DFT results

Calculations on tin diselenide (SnSe2) [R-3m, #166] with r2SCAN+D3(BJ) (remark: doubtful) yield an optical constant k at λ = 589 nm of 0.244. With r2SCAN+rVV10, we obtain for CdSe2Sn [Pmmn, #59] (remark: doubtful) an optical constant k at λ = 589 nm of 2.052.